Computed values

Compound  Symmetry  Functional  Result
Tl2MnF5·H2O  Cmcm  r²SCAN+U+rVV10  one-dimensional r.m.s. amplitude of vibration of thallium atoms at 0 K 0.044 Å; one-dimensional r.m.s. amplitude of vibration of manganese atoms at 0 K 0.044 Å; one-dimensional r.m.s. amplitude of vibration of oxygen atoms at 0 K 0.079 Å; one-dimensional r.m.s. amplitude of vibration of hydrogen atoms at 0 K 0.141 Å; one-dimensional r.m.s. amplitude of vibration of fluorine atoms at 0 K 0.073 Å
orthorhombic titanium tantalum carbide TiTa2C3  Immm, orthorhombic  r2SCAN  one-dimensional r.m.s. amplitude of vibration of titanium atoms at 0 K 0.038 Å; one-dimensional r.m.s. amplitude of vibration of tantalum atoms at 0 K 0.026 Å; one-dimensional r.m.s. amplitude of vibration of carbon atoms at 0 K 0.049 Å
rhombohedral bismuth tungsten oxide Bi6WO12  R-3, rhombohedral  r²SCAN+rVV10  one-dimensional r.m.s. amplitude of vibration of bismuth atoms at 0 K 0.031 Å; one-dimensional r.m.s. amplitude of vibration of tungsten atoms at 0 K 0.028 Å; one-dimensional r.m.s. amplitude of vibration of oxygen atoms at 0 K 0.063 Å
orthorhombic strontium copper oxide Sr2Cu3O5  Cmmm, orthorhombic  r2SCAN  one-dimensional r.m.s. amplitude of vibration of strontium atoms at 0 K 0.038 Å; one-dimensional r.m.s. amplitude of vibration of copper atoms at 0 K 0.040 Å; one-dimensional r.m.s. amplitude of vibration of oxygen atoms at 0 K 0.059 Å
monoclinic BaFTe  C2/m, monoclinic  r²SCAN+rVV10  one-dimensional r.m.s. amplitude of vibration of barium atoms at 0 K 0.040 Å; one-dimensional r.m.s. amplitude of vibration of tellurium atoms at 0 K 0.043 Å; one-dimensional r.m.s. amplitude of vibration of fluorine atoms at 0 K 0.069 Å
BaReH9  Cmcm  r2SCAN  one-dimensional r.m.s. amplitude of vibration of barium atoms at 0 K 0.043 Å; one-dimensional r.m.s. amplitude of vibration of rhenium atoms at 0 K 0.036 Å; one-dimensional r.m.s. amplitude of vibration of hydrogen atoms at 0 K 0.154 Å
o'-O5P2  Pnma, orthorhombic  r²SCAN+rVV10  one-dimensional r.m.s. amplitude of vibration of phosphorus atoms at 0 K 0.041 Å; one-dimensional r.m.s. amplitude of vibration of oxygen atoms at 0 K 0.058 Å
tetragonal iron arsenide Fe2As  P4/nmm, tetragonal  r2SCAN  one-dimensional r.m.s. amplitude of vibration of iron atoms at 0 K 0.046 Å; one-dimensional r.m.s. amplitude of vibration of arsenic atoms at 0 K 0.041 Å
spinel MgSe4Tm2  -  r²SCAN+rVV10  one-dimensional r.m.s. amplitude of vibration of thulium atoms at 0 K 0.036 Å; one-dimensional r.m.s. amplitude of vibration of magnesium atoms at 0 K 0.059 Å; one-dimensional r.m.s. amplitude of vibration of selenium atoms at 0 K 0.043 Å
L12 Pt3In  Pm-3m  r2SCAN  one-dimensional r.m.s. amplitude of vibration of platinum atoms at 0 K 0.031 Å; one-dimensional r.m.s. amplitude of vibration of indium atoms at 0 K 0.035 Å
orthorhombic strontium aluminum phosphide Sr3AlP3  Pnma, orthorhombic  r²SCAN+rVV10  one-dimensional r.m.s. amplitude of vibration of strontium atoms at 0 K 0.044 Å; one-dimensional r.m.s. amplitude of vibration of aluminum atoms at 0 K 0.053 Å; one-dimensional r.m.s. amplitude of vibration of phosphorus atoms at 0 K 0.052 Å
rhombohedral BaMg2O8P2  R-3, rhombohedral  r2SCAN  one-dimensional r.m.s. amplitude of vibration of barium atoms at 0 K 0.040 Å; one-dimensional r.m.s. amplitude of vibration of magnesium atoms at 0 K 0.049 Å; one-dimensional r.m.s. amplitude of vibration of phosphorus atoms at 0 K 0.039 Å; one-dimensional r.m.s. amplitude of vibration of oxygen atoms at 0 K 0.055 Å
monoclinic MgO4W  -  r2SCAN  one-dimensional r.m.s. amplitude of vibration of magnesium atoms at 0 K 0.051 Å; one-dimensional r.m.s. amplitude of vibration of tungsten atoms at 0 K 0.027 Å; one-dimensional r.m.s. amplitude of vibration of oxygen atoms at 0 K 0.053 Å
monoclinic rubidium iron oxide Rb4Fe2O5  C2/c, monoclinic  r²SCAN+U  one-dimensional r.m.s. amplitude of vibration of rubidium atoms at 0 K 0.052 Å; one-dimensional r.m.s. amplitude of vibration of iron atoms at 0 K 0.044 Å; one-dimensional r.m.s. amplitude of vibration of oxygen atoms at 0 K 0.070 Å
orthorhombic MnO8SbTi2  Cmmm, orthorhombic  r²SCAN+U  one-dimensional r.m.s. amplitude of vibration of manganese atoms at 0 K 0.037 Å; one-dimensional r.m.s. amplitude of vibration of titanium atoms at 0 K 0.040 Å; one-dimensional r.m.s. amplitude of vibration of antimony atoms at 0 K 0.029 Å; one-dimensional r.m.s. amplitude of vibration of oxygen atoms at 0 K 0.054 Å
monoclinic BaGeS4Si  P2_1/m, monoclinic  r²SCAN+rVV10  one-dimensional r.m.s. amplitude of vibration of barium atoms at 0 K 0.043 Å; one-dimensional r.m.s. amplitude of vibration of germanium atoms at 0 K 0.048 Å; one-dimensional r.m.s. amplitude of vibration of silicon atoms at 0 K 0.050 Å; one-dimensional r.m.s. amplitude of vibration of sulfur atoms at 0 K 0.057 Å
tetragonal Br4STl6  P4/mnc, tetragonal  r²SCAN+rVV10  one-dimensional r.m.s. amplitude of vibration of thallium atoms at 0 K 0.047 Å; one-dimensional r.m.s. amplitude of vibration of sulfur atoms at 0 K 0.058 Å; one-dimensional r.m.s. amplitude of vibration of bromine atoms at 0 K 0.057 Å
wurtzite BP  -  r2SCAN  one-dimensional r.m.s. amplitude of vibration of boron atoms at 0 K 0.051 Å; one-dimensional r.m.s. amplitude of vibration of phosphorus atoms at 0 K 0.039 Å
orthorhombic indium vanadium oxide InVO4  Pnc2, orthorhombic  r2SCAN  one-dimensional r.m.s. amplitude of vibration of indium atoms at 0 K 0.033 Å; one-dimensional r.m.s. amplitude of vibration of vanadium atoms at 0 K 0.038 Å; one-dimensional r.m.s. amplitude of vibration of oxygen atoms at 0 K 0.056 Å
orthorhombic barium strontium palladium fluoride BaSrPdF6  Aea2, orthorhombic  r2SCAN  one-dimensional r.m.s. amplitude of vibration of barium atoms at 0 K 0.038 Å; one-dimensional r.m.s. amplitude of vibration of strontium atoms at 0 K 0.042 Å; one-dimensional r.m.s. amplitude of vibration of palladium atoms at 0 K 0.039 Å; one-dimensional r.m.s. amplitude of vibration of fluorine atoms at 0 K 0.069 Å
rhombohedral yttrium nickel aluminum germanide YNiAl4Ge2  R-3m, rhombohedral  r2SCAN  one-dimensional r.m.s. amplitude of vibration of yttrium atoms at 0 K 0.039 Å; one-dimensional r.m.s. amplitude of vibration of nickel atoms at 0 K 0.039 Å; one-dimensional r.m.s. amplitude of vibration of aluminum atoms at 0 K 0.052 Å; one-dimensional r.m.s. amplitude of vibration of germanium atoms at 0 K 0.040 Å
skutterudite P3Rh  -  r2SCAN  one-dimensional r.m.s. amplitude of vibration of rhodium atoms at 0 K 0.029 Å; one-dimensional r.m.s. amplitude of vibration of phosphorus atoms at 0 K 0.042 Å
orthorhombic strontium nickel phosphide SrNi2P4  Fddd, orthorhombic  r2SCAN  one-dimensional r.m.s. amplitude of vibration of strontium atoms at 0 K 0.045 Å; one-dimensional r.m.s. amplitude of vibration of nickel atoms at 0 K 0.042 Å; one-dimensional r.m.s. amplitude of vibration of phosphorus atoms at 0 K 0.047 Å
orthorhombic AlBO4Sr  Pccn, orthorhombic  r2SCAN  one-dimensional r.m.s. amplitude of vibration of strontium atoms at 0 K 0.043 Å; one-dimensional r.m.s. amplitude of vibration of aluminum atoms at 0 K 0.045 Å; one-dimensional r.m.s. amplitude of vibration of boron atoms at 0 K 0.053 Å; one-dimensional r.m.s. amplitude of vibration of oxygen atoms at 0 K 0.060 Å
orthorhombic AsH2ScSr  Cmcm, orthorhombic  r2SCAN  one-dimensional r.m.s. amplitude of vibration of strontium atoms at 0 K 0.042 Å; one-dimensional r.m.s. amplitude of vibration of scandium atoms at 0 K 0.045 Å; one-dimensional r.m.s. amplitude of vibration of arsenic atoms at 0 K 0.041 Å; one-dimensional r.m.s. amplitude of vibration of hydrogen atoms at 0 K 0.140 Å
Ti2In5  P4/mbm  r2SCAN  one-dimensional r.m.s. amplitude of vibration of titanium atoms at 0 K 0.045 Å; one-dimensional r.m.s. amplitude of vibration of indium atoms at 0 K 0.039 Å
VSi2  Fddd  r2SCAN  one-dimensional r.m.s. amplitude of vibration of vanadium atoms at 0 K 0.035 Å; one-dimensional r.m.s. amplitude of vibration of silicon atoms at 0 K 0.046 Å
cubic intermetallic Ti3W  Fm-3m, cubic  r2SCAN  one-dimensional r.m.s. amplitude of vibration of titanium atoms at 0 K 0.051 Å; one-dimensional r.m.s. amplitude of vibration of tungsten atoms at 0 K 0.036 Å
BaMn2As2  I4/mmm  r2SCAN  one-dimensional r.m.s. amplitude of vibration of barium atoms at 0 K 0.043 Å; one-dimensional r.m.s. amplitude of vibration of manganese atoms at 0 K 0.046 Å; one-dimensional r.m.s. amplitude of vibration of arsenic atoms at 0 K 0.043 Å
tetragonal B4Li2O7  I4_1cd, tetragonal  r2SCAN  one-dimensional r.m.s. amplitude of vibration of lithium atoms at 0 K 0.091 Å; one-dimensional r.m.s. amplitude of vibration of boron atoms at 0 K 0.052 Å; one-dimensional r.m.s. amplitude of vibration of oxygen atoms at 0 K 0.055 Å
tetragonal tantalum nickel phosphide Ta5Ni4P4  I4/m, tetragonal  r2SCAN  one-dimensional r.m.s. amplitude of vibration of tantalum atoms at 0 K 0.027 Å; one-dimensional r.m.s. amplitude of vibration of nickel atoms at 0 K 0.040 Å; one-dimensional r.m.s. amplitude of vibration of phosphorus atoms at 0 K 0.041 Å
rhombohedral Ge5Te6  R-3m, rhombohedral  r²SCAN+rVV10  one-dimensional r.m.s. amplitude of vibration of germanium atoms at 0 K 0.050 Å; one-dimensional r.m.s. amplitude of vibration of tellurium atoms at 0 K 0.040 Å